| crystal | case | functional | remark | min. d(Al–Al), intracluster [Å] | shortest distance to a surface H atom [Å] | net Bader charge of the cluster [e] | net Hirshfeld spin moment of the cluster [Bohr magnetons] | cluster–substrate binding energy excluding the relaxation of the detached cluster (positive = bound) [eV] |
|---|---|---|---|---|---|---|---|---|
| a 4-atom Al cluster on α-cristobalite SiO2(101) with 2.4 OSiMe3 and 2.4 OH per nm² | lowest flat-lying form | r2SCAN+rVV10 | the flat form isn't level | 2.54 | 3.26 | 0.08 | 2.0 | 0.33 |